Sc3Si (space group No. 62), (001) surface plane, 8.4 Å film by HSE06 -> WF 3.00 eV
Pt4PdNi5 (space group P4/mmm), (110) surface, 7.6 Å film by HSE06 (remark: doubtful: the run may have ended in a false, metastable or unconverged electronic or spin state) -> WF 4.71 eV
Au3In3BiSb2 (space group No. 156), (11-20) surface plane, 4.6 Å film by PBEsol -> WF 4.34 eV
MoSiC2 (space group R3m), (11-20) surface, 4.6 Å film by r²SCAN -> WF 4.73 eV
LiCaSn (space group No. 187), (11-20) surface plane, 4.9 Å film by PBEsol -> WF 3.05 eV
ScPtAl (space group No. 62), (001) surface plane, 3.8 Å film by HSE12s+SOC -> WF 3.15 eV
RuPdGa2 (space group No. 123), (110) surface plane, 10.8 Å film by HSEsol -> WF 4.89 eV
BaCuMnSe3 (space group No. 63), (110) surface plane, 11.4 Å film by PBEsol -> WF 4.07 eV